Calculated properties

fluorinated bixbyite Y2O3(111), with 3.1 bridging F per nm², surface Y atom (bonded to 4 O and 2 F; 1.0 Å below the surface's top heavy atom; one of 3 alike) / r2SCAN on r2SCAN+rVV10 geometries / Bader charge of Y (ground state) 2.25 e / Bader charge of Y (with the core hole, counting its charge) 2.57 e